First-principles data

Al3As5In3Sb (Cm); r2SCAN meta-GGA; volume: 27.1 Å³/atom